Computed values

Q: What does vdW-DF-cx give for ordered Mg₀.₅Zn₀.₅O(010) (space group C2/m, #12) (film 6.0 angstroms in thickness)?
A: The CBM depth below vacuum is 3.45 eV.

Task: estimate the LAK result for CuPt-ordered In₀.₅Al₀.₅P(11-20) (space group R3m, #160) (film 8.1 angstroms in thickness).
Answer: CBM depth below vacuum 3.87 eV

Q: What does PBE+D3(BJ) give for a 2D sheet of Sn₃S₄Se₂ (space group C2/m, #12) (1 layer thick)?
A: The CBM depth below vacuum is 5.17 eV.

Task: estimate the HSE06@PBE result for a 2D sheet of ordered Sn₀.₇₅Si₀.₂₅S₂.
Answer: CBM depth below vacuum 5.11 eV